[r²SCAN] Mn2FeB2 (I-4m2): incompressibility = 219 GPa
[r2SCAN with HSE06's edges] HfRuRh2In2 intermetallic (P4mm, tetragonal), partner: GaN(10-10): r2SCAN electron SBH in contact with GaN(10−10) using band edges from HSE06 = 1.83 eV, p-type Schottky barrier height on GaN(10−10) (r2SCAN with HSE06 band edges) = 1.37 eV
[r²SCAN] a-SiO2/a-HfO2 heterostructure with a ternary oxide interlayer of 75 cation% B and 25 cation% Ac (remark: a learned potential made the glass): Vt shift = -0.301 V, added stack thickness Δt = 2.44 Å, energy per cation relative to the crystalline oxide = -0.208 eV
[HSE06+SOC] Zn0.0625Cd0.9375Se/Cd0.375Mg0.625Se0.5Te0.5 on Zn0.125Cd0.875Se(001): conduction band offset (Cd0.375Mg0.625Se0.5Te0.5 relative to Zn0.0625Cd0.9375Se) = 0.935 eV, valence band offset (Zn0.0625Cd0.9375Se relative to Cd0.375Mg0.625Se0.5Te0.5) = -0.297 eV, calculated energy gap of Zn0.0625Cd0.9375Se = 1.41 eV, calculated energy gap of Cd0.375Mg0.625Se0.5Te0.5 = 2.05 eV
[r2SCAN+rVV10 with HSE06 band edges] cubic Na2Te(111) covered by cubic KBr(100): valence band offset (KBr relative to Na2Te) = -2.18 eV, conduction band offset (KBr relative to Na2Te) = 0.619 eV
[HSE06 with r2SCAN's spin-orbit shift] TeO2 on HfNCl: calculated energy gap of HfNCl = 3.37 eV, calculated energy gap of TeO2 = 3.67 eV
[r2SCAN+rVV10] W(100) (Pm-3n)/cubic PbTe(100) (remark: this method failed a lab check: work of separation): ideal work of separation (W_sep) = 2.20 J m-2
[r2SCAN+rVV10] cubic SrO(100)/monoclinic AlNbO4(20-1), lattice match 2: ideal work of separation (W_sep) = 1.31 J m-2, shortest distance across the interface = 1.96 Å, dipole-induced potential shift at the interface = -1.35 eV